At the r²SCAN+U level, trigonal BaNiP2O8 (space group #147) shows a me* of 15.00 m_0. According to r²SCAN+U, rhombohedral Pu3KRb2O12 (space group #166) has a magnitude of the K quadrupole coupling constant of 0.308 MHz and a highest K NQR frequency of 0.154 MHz.